Li2NiS2 (P-3m1) was studied in r²SCAN+rVV10, where its density equals 3.15 g cm⁻³, its decomposition energy (negative if stable) equals 111 meV atom⁻¹ and its cohesion energy equals 3.85 eV per atom.
LiAsTeS (Pmc21) was studied in r²SCAN+D4, where its density equals 4.16 g cm⁻³.
Within PBEsol+DMFT at 600 K, KVCl3 (P63/mmc) is found to have a relative DMFT spectral weight of the magnetic ions at the poorer gap edge (taken as 0 for no gap or a gap set by a wide band) of 87 %.
Hg2Zn2OF6 (Fd-3m) was studied in r2SCAN, where its formation energy equals -1.97 eV per atom.
Gd2GeBr2 (P-3m1) was studied in r²SCAN+rVV10, where its max. atomic moment equals 7.04 μ_B, its saturation magnetic polarisation Js equals 0.00 T and its magnetic energy difference ΔE = E_other − EFM (lowest-energy other order) equals -14 meV per magnetic atom.
Within r²SCAN+U, V3Tc2F15 (P-1) is found to have a max. atomic moment of 2.09 μ_B, a saturation magnetic polarisation Js of 0.09 T, an absolute spin polarisation at the Fermi level of 100 % and a magnetic energy difference ΔE = E_other − EFM (lowest-energy other order) of -82 meV per magnetic atom.
Within r2SCAN, Na3La2YGe3 (Amm2) is found to have a formation energy of -0.55 eV per atom.
Experimentally, VO (face-centred cubic, Fm-3m) has a formation enthalpy of -431.8 kJ/mol (298 K). Within r²SCAN+U+rVV10, VO (Pm-3m) is found to have a formation energy of -1.85 eV per atom.
Within r2SCAN, Cs4Au2O (I-42m) is found to have a high-frequency dielectric constant ε∞ (r2SCAN) of 4.69.
Within HSE06, Ag2PSe3 (P-1) is found to have a calculated electronic band gap of 1.54 eV.
In the lab, GdCo5 (P6/mmm) shows a density of 8.86 g/cm³. CaCu5-type GdCo5 was studied in r2SCAN, where its density equals 9.02 g cm⁻³, its decomposition energy (negative if stable) equals 7 meV atom⁻¹, its cohesion energy equals 4.67 eV per atom and its D(EF) equals 1.20 per eV per atom.
CaMnInO4 (P21) was studied in r²SCAN+U+rVV10, where its mean atomic volume equals 11.7 A^3/atom.